* zincblende GaSb in F-43m, #216, Ag interstitial, Δμi = 0 for all elements, relative to the elemental phases: HSE (remark: an unsure finite-size correction; a lower state may be missing; not checked against measurements) defect formation enthalpy with the Fermi energy at midgap 1.43 eV, lowest-formation-energy charge state at midgap 1 e, formation energy at the VBM for charge state +1 0.99 eV
* HfSi2 in Cmcm, #63, cleavage on the (100) plane, C49-type (c < a < b setting), cleavage splitting one atomic layer between both surfaces, terminations of 1 Hf + 1 Si and 1 Hf + 3 Si per surface cell: r²SCAN+rVV10 on r²SCAN geometries (remark: not checked against measurements; r2SCAN probably overstates the clean faces' magnetism; this cut was chosen for its relaxed work, and a flat one may break fewer bonds) ideal work of separation W_sep to create two unrelaxed surfaces 4.90 J m-2, ideal cleavage strength (rigid separation, estimated at the opening where the r2SCAN stress peaks) 27.8 GPa
* a shorted capacitor of polar (Pca21) Hf0.5Zr0.5O2 (001) between Si-ended CoSi2(001) electrodes, 8 cation planes thick, ordered alloy, fluorite-type CoSi2 strained to fit the film, abrupt single-domain model, polarization counted from cubic fluorite, with 1/2 H added for each outermost cation at its top interface, polarized away from the top interface, planes counted from the interface that the polarization points away from: r²SCAN+rVV10 (remark: not checked against measurements; the electrode is strained by up to 5.1%) average Bader charge of the cations in cation plane 7 2.66 e, average Bader charge of the cations in cation plane 8 2.30 e
* gaseous NiH(iPr-amd)⁺, quartet, cation of: (N,N'-diisopropylacetamidinato)hydridonickel: ωB97M-V//ωB97X-D3(BJ) (remark: the doublet is spin-contaminated, so the true gap may differ much; a ground state's spin is unsure) electronic energy of the S = 1/2 state relative to the S = 3/2 state 0.14 eV
* amorphous ternary oxide containing gallium and zinc in a mole ratio of 1 to 2, O atom (bonded to 1 Ga and 2 Zn; 3.10 Å from the defect) at an O vacancy (charge 0; the missing O was bonded to 2 Ga and 2 Zn; nearest metals Ga at 1.5 Å, Zn at 1.5 Å, Ga at 1.9 Å, Zn at 2.9 Å and Ga at 3.5 Å): HSE06 on r²SCAN geometries (remark: such values missed their lab check; a learned potential made the glass) NQCC C_Q for ¹⁷O 4.80 MHz
* CuAu-I ordered In0.5Ga0.5As in P-4m2, #115, As-on-Ga antisite, spin-polarized, total moment 0 μB at charge state +2 and 1 μB at charge state +1: DD-r²SCAN (remark: such values missed their lab check) Franck–Condon relaxation energy in charge state +2 after a vertical transition from charge state +1 0.17 eV, Huang–Rhys S of the final charge state +2 after a vertical transition at the geometry of charge state +1 9.5, effective phonon energy ħΩ in charge state +2, along the +2/+1 configuration coordinate 17 meV, Franck–Condon relaxation energy in charge state +1 after a vertical transition from charge state +2 0.17 eV, Huang–Rhys S of the final charge state +1 after a vertical transition at the geometry of charge state +2 9.9, effective phonon energy ħΩ in charge state +1, along the +2/+1 configuration coordinate 17 meV
* wurtzite ZnO in P63mc, #186, pair made of a H interstitial and Si incorporated on the Zn sublattice, spin-polarized, total moment 1 μB at charge state +2 and 0 μB at charge state +1: HSE (remark: one charge is never the lowest (negative U); the pair isn't bound at some charges; such barriers missed their lab check, and real ones can be far lower) classical barrier to electron trapping by the defect in charge state +2, from configuration-coordinate curves 0.02 eV, non-radiative electron-capture barrier by Marcus theory, starting from charge state +2 0.00 eV, classical h⁺ capture barrier (CCD curve crossing, q_initial = +1) 0.02 eV, non-radiative hole-capture barrier by Marcus theory, starting from charge state +1 0.01 eV
* InGaZnO4 in P2/m, #10, pair made of W incorporated on the In sublattice and Mg incorporated on the Zn sublattice, Ga and Zn ordered in rows, charge +1, spin 1, on the In site with 6 O at a mean 2.19 Å, about C1 symmetry, nucleus: In with 6 O at 2.14 to 2.24 Å, 3.34 Å from the atom with the most spin, mean of 2 alike: DD-PBE0 on HSE06 geometries (remark: sensitive to the k-mesh) e²Qq/h of ¹¹⁵In 155 MHz, Voronoi spin population of the atom 0.018 electrons
* Au self-diffusion along the Σ5 (210)[001] symmetric tilt grain boundary in fcc Au: r²SCAN (remark: this method missed its lab check) Em(V_Au) along [001] 0.30 eV, Em(V_Au) along [1-20] 0.30 eV
* amorphous In-Ga-Zn oxide (In:Ga:Zn = 1:1:4), O atom (bonded to 4 Zn at 1.90 to 2.27 Å), defect-free, quenched sample 5: r²SCAN (remark: such values missed their lab check; a learned potential made the glass) NQCC C_Q for ¹⁷O -2.08 MHz, η (EFG) 0.60
* In-Ga-Zn oxide (amorphous, 10:1:1 metal atomic ratio), In atom (with a share of the trapped electrons; neighbours O at 2.09, 2.19 and 2.26 Å; nearest metal Ga at 2.71 Å; 2.02 Å from the defect) at an O vacancy holding one H (charge -1; as H on metal; the missing O was bonded to 4 In; nearest metals In at 2.0 Å, In at 2.5 Å, In at 2.5 Å, Ga at 2.7 Å and In at 3.2 Å): r²SCAN (remark: such values missed their lab check, which had only other elements; a learned potential made the glass; it may ionize in a larger cell; metals trap two of the electrons, and in HSE06 such forms are almost never as stable as charge +1; includes a lasting rearrangement of the glass) ¹¹⁵In nuclear quadrupole coupling constant (C_Q) -304 MHz, η (EFG) 0.63
* reaction CNH* → NH* + C* on Si-terminated HfSi(210) (axes b < c < a): harmonic transition-state theory on r²SCAN+rVV10//rev-vdW-DF2 (remark: the same calculation in rev-vdW-DF2 missed its lab check on barriers; the surface itself rearranges; a much lower path may exist) log10(kf/s⁻¹) at 200 °C -0.6, log10(kf/s⁻¹) at 300 °C 1.8, log10(kf/s⁻¹) at 400 °C 3.5, log10 kb (s⁻¹ per site, unit coverages) at 300 °C -4.2
* cubic Y2O3 in Ia-3, #206, Bi incorporated on the Y sublattice, Y site with O coordination number 6 and average bond distance 2.28 Å, supercell moment 0 μB for charge +2, 1 μB for charge +1: HSE (remark: one charge is never the lowest (negative U); such barriers missed their lab check, and real ones can be far lower) non-radiative electron-capture barrier by Marcus theory, starting from charge state +2 1.06 eV
* solid Fe(C13H19)2 (C13H19 has SMILES C=C(C)[CH-]C1=CCC2CC1C2(C)C), crystal type: molecular, space group: P21, formula units per primitive cell: 2: PBE0-D4//rev-vdW-DF2 (remark: the same calculation in rev-vdW-DF2 missed its lab check on differences between like compounds) E_sub (no ZPE or thermal corrections) 107.2 kJ/mol, latent heat of sublimation at 298 K, estimated by subtracting 2RT from the static energy 102.2 kJ/mol, dispersion component (D4) of the static energy of sublimation 130.6 kJ/mol
* amorphous ternary oxide containing gallium and zinc in a mole ratio of 1 to 5, Zn atom (bonded to 4 O at 1.93 to 2.26 Å), quenched, defect-free, sample ID 7: r²SCAN (remark: such values missed their lab check; a learned potential made the glass) ⁶⁷Zn quadrupolar coupling constant C_Q 33.9 MHz, η (EFG) 0.56
* diffusion of the pair of substitutional Sn and a vacancy on Si sites along the (113) twin boundary in C54 TiSi2, with a the shortest axis and c the longest: RPBE (remark: not checked against measurements) barrier height for diffusive migration along [1-10] 1.62 eV, Em in the plane, perpendicular to [1-10] 2.38 eV, migration barrier along the easiest direction, referenced to bulk 0.79 eV, migration barrier in the easiest direction minus the bulk's, plus the segregation energy -1.71 eV